Computed values

| crystal | space group | case | theory | remark | result | experiment |
|---|---|---|---|---|---|---|
| Al₂CuRu | P6₃mc, hexagonal | - | PBEsol | doubtful | density of states within about 0.2 eV of the Fermi level 0.449 states/eV per atom | - |
| Mg2Hg3Se3Te2 | R3m | - | r2SCAN | - | lattice constant a 4.445 Å; lattice constant c 53.86 Å; density 6.175 g/cm³; mean distance to the nearest neighbour 2.668 Å; shortest distance from Se to its first shell of neighbours 2.571 Å; longest distance from Se to its first shell of neighbours 2.706 Å | - |
| PtRhO₂ | R3̄m, rhombohedral | - | HSE06 | - | volume 11.7 Å³/atom | - |
| W2SO5 | P4mm | - | PET-MAD-S 1.6 (machine-learned potential) | - | volume 18.1 Å³/atom | - |
| HfGeO₄ | I4₁/a, tetragonal | - | r2SCAN+D3(BJ)+SOC | - | calculated band gap 4.98 eV | - |
| ReLi₂Cl₆ | R3̄, rhombohedral | - | HSE06+D3(BJ) | without LO-TO splitting | highest zone-center phonon frequency 355 cm-1 | - |
| Cd2Hg2Se2STe | Pm | - | LDA | - | shear modulus (Hill average) 14.60 GPa; Young's modulus (Hill average) 40.19 GPa; highest zone-centre vibration of the computed cell 257.4 cm⁻¹; Poisson's ratio (Hill average) 0.376; longitudinal speed of sound in a polycrystal 3.264 km/s; transverse speed of sound in a polycrystal 1.455 km/s | - |
| Sc₃LaS₄ | Pm3̄m, cubic | - | r2SCAN | - | volume 20.2 Å³/atom | - |
| TiO₂-II | - | (001) biaxial strain, ε∥ = -1.5%, ε⊥ = 0 | PBEsol | - | static dielectric constant 57.0 | unstrained TiO2 (rutile, P42/mnm): static permittivity = 173 (single crystal, along the principal crystal axis) |
| HfSnSi₂O₈ | C2/m, monoclinic | - | LDA | - | formation energy -2.89 eV/atom | - |
| SnS₃ | P4/mmm, tetragonal | - | LAK | doubtful | density of states within about 0.2 eV of the Fermi level 0.605 states/eV per atom; mean Fermi velocity 7.332 10⁵ m/s | - |
| LuSi₂NbO₈ | I4̄m2, tetragonal | - | PBEsol | without LO-TO splitting | highest zone-center phonon frequency 1046 cm-1 | - |
| Cd₂Sn₂As₂BiSb | C2, monoclinic | -1.2% uniaxial strain parallel to [100] | HSE06 | - | volume 32.0 Å³/atom | - |
| SnHg2ZnTe4 | P-4m2 | - | r2SCAN+rVV10+SOC | - | calculated band gap 0.00 eV | - |
| GaIn₂PAs₂ | I4̄m2, tetragonal | - | PBEsol | - | lowest optical phonon at the zone centre (negative if imaginary) 56.72 cm⁻¹; mean lattice thermal conductivity at 300 K 21.75 W/(m K); lattice thermal conductivity across the c axis at 300 K 23.53 W/(m K); lattice thermal conductivity along the c axis at 300 K 18.19 W/(m K); mean lattice thermal conductivity at 300 K with a single isotope of each element 21.85 W/(m K) | - |
| Au₉Pt₂Ni | C2/m, monoclinic | +3% (001) biaxial strain | HSE06 | - | density of states within about 0.4 eV of the Fermi level 0.369 states/eV per atom; energy relative to the unstrained cell 15.06 meV/atom; mean in-plane stress, positive in tension 4.569 GPa | - |
| B₃PN₂ | Cmcm, orthorhombic | - | RPA@r2SCAN | doubtful: the cell and its end members may not have kept one structure | energy of mixing from BN and BP in the P63/mmc structure 273.4 meV/atom | - |
| NbTaCa₂O₇ | Cm, monoclinic | - | HLE16 | - | calculated band gap 4.12 eV | - |
| Cu₃RhPt₂ | P4/mmm, tetragonal | - | r2SCAN+D3(BJ) | - | formation energy -0.05 eV/atom | - |
| Al₂SiTe | I4̄2d, tetragonal | - | LDA | - | elastic Debye temperature 335.9 K | - |
| RhIrW₂ | Pmm2, orthorhombic | - | PBEsol | - | phonon-limited resistivity at 300 K 11.1 μΩ cm | - |
| Sn₄Ge₇Si | P3m1, trigonal | -1% (0001) biaxial strain | BLYP | - | volume 29.2 Å³/atom | - |
| W₆TaTi | Amm2, orthorhombic | - | SG4 | - | density of states within about 0.2 eV of the Fermi level 0.603 states/eV per atom | - |
| Ag₂Zn₆B | Fm3̄m, cubic | - | BEEF-vdW | - | formation energy 0.19 eV/atom | - |